Calculated properties

In₃Te₄ (#166) by r2SCAN+rVV10 => ρ 6.55 g/cm³, decomposition energy ΔE_d (compound minus competing phases) 23 meV/atom, cohesive energy per atom 2.97 eV atom⁻¹, DOS at E_F 0.18 per eV per atom
SrGeSeS (#4) by hybrid DFT (HSE06) => calculated smallest direct gap 1.91 eV
CeRu2P2 (I4/mmm) by DFT (r2SCAN) => volume per atom 16.1 Å3/atom
Sn₃NiBa (#107) by DFT (r2SCAN) => room-temperature resistivity 20.6 uOhm cm
L21 Zn₂AuAg by DFT (r2SCAN) => enthalpy of formation -0.15 eV atom⁻¹
β-SnS (Cmcm) by a calculation of effective masses (r2SCAN on HSE06's structure, without spin-orbit coupling) => smallest principal effective mass of holes 0.07 m_0, largest principal effective mass of holes 0.75 m_0, separation ΔE between the top valence band and the next lower band at the hole band edge 1.66 eV, minimum interband spacing to the next-higher band over near-edge electron states 2.64 eV, minimum energy spacing between the highest and second-highest valence bands near the band edge 1.29 eV, mean m* of the heavier charge carrier (r²SCAN) 0.25 m_0 [expt.: SnS (orthorhombic, Pnma): hole mass = 0.95 m_e (density-of-states)]
TlI3 (C2/m) by DFT (r2SCAN) => magnetization M 0.00 μ_B/atom
PdO2 (Pnnm), temperature: 300 by DFT (r2SCAN) => 4ph scattering rate Γ_4ph normalised by the total rate for heat-carrying modes at 300 K (BTE with r2SCAN force constants) 3 %, phonon MFP at 50% of cumulative κ_L at 300 K from the Boltzmann transport equation with r2SCAN 118.0 nm